First-principles data

HSE06 gives an interface-adjacent O vacancy for o-HfO2(100) on a-SiO2 (0.4 Å into orthorhombic HfO2 from interface 2, site bonded to 2 Hf) (remark: one site in one model) a net spin moment (charge state 0) of 0.00 μB and a shortest distance across the vacancy, Hf-Hf (charge state 0) of 3.14 Å.
HSE06 gives V_Al near the interfaces of SiO2 on polar-terminated Al0.25Ga0.75N (1.4 Å into Al0.25Ga0.75N from interface 2, N-face Al0.25Ga0.75N (000-1) / SiO2, 4-fold N coordination) (remark: one site in one model; the defect moves or rebonds away from this site) a net spin moment (charge state +3) of 0.00 μB and a shortest distance across the vacancy, N-N (charge state +3) of 1.27 Å.